Calculated properties

crystal	space group	functional	remark	mixing enthalpy with respect to Cmmm Cd3ZnO4 and Cmmm Mg3ZnO4 [meV per atom]
ZnCdMg2O4	Cmmm, orthorhombic	B3PW91	doubtful: it includes the strain energy of another functional's geometry	66.54